DFT results

[HSE06] hexagonal La2O3 [P-3m1], interstitial H next to interstitial H, in its lowest form at each charge (remark: not checked against measurements): change in formation energy at a hydrostatic volume change of -1.5% (charge 0) = 28 meV, change in formation energy at a hydrostatic volume change of +1.5% (charge 0) = -28 meV, change in formation energy at -2% biaxial strain in the (001) plane (charge 0) = 103 meV, change in formation energy at +2% biaxial strain in the (001) plane (charge 0) = -96 meV, change in formation energy at -1% strain under uniaxial stress along [100] in the most favourable orientation (charge 0) = 3 meV, change in formation energy at +1% strain under uniaxial stress along [100] in the most favourable orientation (charge 0) = -20 meV
[r²SCAN] a-InGaZnO (In:Ga:Zn = 4:1:1), 19 non-hydroxyl O atoms (those within 4 Å of the defect) at an O vacancy holding two H (charge +2; as one H on metal and a hydroxyl; the missing O was bonded to 3 In and 1 Zn; nearest metals Zn at 1.9 Å, In at 2.1 Å, In at 2.2 Å, In at 2.4 Å and In at 3.6 Å) (remark: not checked against measurements; a learned potential made the glass; without the cell's charged background, about 0.2 eV higher per unit of positive charge): mean initial-state O 1s binding-energy shift (relative to the same atoms without the defect) = 0.19 eV
[transition-state theory on r²SCAN+rVV10] amorphous Al2O3 with 7.2 OH per nm², MoO2Cl2 adsorbed on a full inhibitor layer of CF3C2H4SH (bound by CF3C2H4SH + OH* → C3H4SF3* + H2O; 2.7 per nm²), less one molecule per cell,, 1.11 nm² cell (remark: not checked against measurements; one patch of a glass that a learned potential made; the slab has a lower form; with estimated vibrations): Arrhenius activation energy of molecular desorption (400 °C) = 1.24 eV, log10 of the prefactor of molecular desorption in s⁻¹ (400 °C) = 17.3, log10 of the rate constant of molecular desorption in s⁻¹ (250 °C) = 5.4, log10 of the rate constant of molecular desorption in s⁻¹ (400 °C) = 8.0, log10 of the rate constant of molecular desorption in s⁻¹ (550 °C) = 9.7
[PBEsol ΔSCF on r²SCAN+rVV10 geometries] pristine ruthenium (0001) substrate, surface Ru atom (bonded to H and 9 Ru, and to C of the adsorbate; level with the adsorbate-free surface's top heavy atom; one of 3 alike) beside intact adsorbed (benzene)(1,3-cyclohexadiene)ruthenium, coverage 0.99 per nm² (remark: its lab check passed, but had no case like this; partly dissociated, with a bond stretched by over 18%; at best metastable, as a reacted form is lower): core-level Ru 3d5/2 binding energy (from the Fermi level, calibrated to one measured line) = 279.74 eV, core-level Ru 3d5/2 binding-energy shift (relative to the substrate's own line) = -0.25 eV